HSE06 ΔSCF run on SiO2 on Si(001) under 1.5% biaxial compression, Si atom (bonded to 1 H at 1.46 Å, 2 O at 1.62 to 1.76 Å and 1 Si at 2.31 Å; bonded to the added H; 0.2 Å into the Si from the interface) at interstitial H (charge +1; 0.5 Å into the amorphous SiO2 from the interface) in a stack (remark: atoms' shifts narrowly missed their lab check; one small model of the interface; includes a wider rearrangement of the stack; the frozen core made Si's shifts 12% too large in test molecules) finished: binding-energy shift of the Si 2p photoemission line from its mean position in the defect-free Si interior = 2.91 eV
HSE06 ΔSCF on r2SCAN geometries run on silicon, Ge–As defect pair (GeSi–AsSi), charge +1, atom: Si with 3 Si at 2.35 to 2.36 Å and 1 As at 2.41 Å, 2.4 Å from the defect (remark: such values missed their lab check; one k-point can split like atoms by about 0.3 eV; the frozen core may make Si's shifts 10 to 20% too large) finished: binding-energy shift of the Si 2p photoemission peak from its position in the defect-free material = 0.80 eV